Simulation summary

DFT (r2SCAN) predicts that calcium at the magnesium position (Ca_Mg) (next to 4 Ir, 4 Li and 6 Mg) in Li2MgIr (P-43m) (1 in 8) has a lattice constant a of 6.202 Å, a mean distance from the doped site to its 14 nearest neighbours of 3.002 Å and a change in volume per atom of 2.392 %.
DFT (r2SCAN) gives Sn substituting for Ge in Y4Ir7Ge6 (Im-3m) (8.33% Sn) a lattice constant a of 8.393 Å, a mean distance from the doped site to its 5 nearest neighbours of 2.705 Å and a change in volume per atom of 1.198 %.
hybrid DFT (HSE06) gives FrK2Au3Bi2 (R-3m) a lattice constant a of 6.535 Å, a lattice constant c of 22.52 Å, a density of 7.835 g/cm³, a mean distance to the nearest neighbour of 3.123 Å and a mean distance from Au to its 2 nearest neighbours of 2.754 Å.
DFT (r2SCAN) gives aluminum at the silicon position (Al_Si) in NiSi (Pmmn) (12.5% Al) a lattice constant a of 2.938 Å, a lattice constant b of 3.286 Å, a lattice constant c of 4.719 Å, a mean distance from the doped site to its 6 nearest neighbours of 2.411 Å and a change in volume per atom of 0.767 %.
DFT (r2SCAN) predicts that Zr4NbZn5 (P4/mmm) has a lattice constant a of 3.373 Å, a lattice constant c of 15.71 Å, a density of 7.292 g/cm³, a mean distance to the nearest neighbour of 2.844 Å and a shortest distance between two atoms of 2.761 Å.
DFT (r2SCAN) predicts that arsenic at the selenium position (As_Se) (site 1 of 3) in Cd4Hg2S3Se3 (Pmm2) (1 in 6) has a lattice constant a of 4.212 Å, a lattice constant b of 4.216 Å, a lattice constant c of 18.40 Å, a mean distance from the doped site to its 4 nearest neighbours of 2.607 Å and a change in volume per atom of -0.222 %.
hybrid DFT (HSE06) predicts that ordered MgSn0.5Si0.5As2 (I-4) has a lattice constant a of 5.998 Å, a lattice constant c of 11.34 Å, a density of 4.030 g/cm³, a mean distance to the nearest neighbour of 2.458 Å and a shortest distance between two atoms of 2.360 Å.
DFT (r2SCAN) gives Sr3Pt4Al4 (I-42m) a lattice constant a of 7.849 Å and a lattice constant c of 7.862 Å.
DFT (PBEsol) predicts that Co4PtNi (Pmm2) has a lattice constant a of 2.554 Å, a lattice constant b of 3.484 Å, a lattice constant c of 7.624 Å, a density of 11.98 g/cm³, a mean distance to the nearest neighbour of 2.420 Å and a shortest distance between two atoms of 2.388 Å.
DFT (PBEsol) gives Sn substituting for Ga (4-fold site) in Ca2AgGa3Ge4 (C222) (1 in 9) (remark: doubtful: the k-mesh, or the interpolation on it, may be too coarse) a lattice constant a of 6.307 Å, a lattice constant b of 6.606 Å and a lattice constant c of 9.991 Å.
DFT (r2SCAN) predicts that RuPdGeSi (Pmn21) has a lattice constant a of 3.167 Å, a lattice constant b of 5.683 Å and a lattice constant c of 6.499 Å.
DFT (r2SCAN) gives Al4PAs3 (I-42m) a lattice constant a of 5.627 Å and a lattice constant c of 11.25 Å.